Computed values

## Pb$_6$S$_5$Se in #164
r2SCAN meta-GGA results
remark: doubtful
electron effective mass: 0.17 m_e

## anhydrous copper nitroprusside (FeCuC$_5$N$_6$O), -1.2% isotropic strain within the (001) plane
PBEsol+DMFT results
largest lasting moment of a d shell in the paramagnet: 0.732 μB
largest instantaneous moment of a d shell: 1.520 μB

## In3GaAl2Sb6 in P-4m2
PET-OMAD-S+D3(BJ) (machine-learned potential) results
lowest optical phonon at the zone centre (negative if imaginary): 33.38 cm⁻¹
mean lattice thermal conductivity at 300 K: 9.035 W/(m K)
lattice thermal conductivity across the c axis at 300 K: 9.681 W/(m K)
lattice thermal conductivity along the c axis at 300 K: 7.743 W/(m K)
mean lattice thermal conductivity at 300 K with a single isotope of each element: 9.091 W/(m K)

## beta-Y$_2$Si$_2$O$_7$ in #12, +1.5% isotropic strain within the (100) plane
PET-OMAD-S (machine-learned potential) results
energy relative to the unstrained cell: 3.272 meV/atom
mean in-plane stress, positive in tension: 2.724 GPa

## ordered Mg$_{0.5}$Zn$_{0.5}$O in #141, -1.5% isotropic strain within the (001) plane
r2SCAN meta-GGA results
strain normal to the (001) plane: 1.524 %

## CuZr$_2$As$_3$ in #115
r2SCAN meta-GGA results
lowest optical phonon at the zone centre (negative if imaginary): 68.67 cm⁻¹

## Mg5Cu3 in Cmmm
r2SCAN+SOC results
density of states within about 0.2 eV of the Fermi level: 0.280 states/eV per atom

## Sr2LaNi in P4mm
r2SCAN meta-GGA results
resistivity from phonons at 300 K (in the basal plane): 81.66 μΩ cm
resistivity from phonons at 300 K (along c): 85.98 μΩ cm
electron-phonon coupling constant λ: 0.544
electrons' mean free path at 300 K: 3.194 nm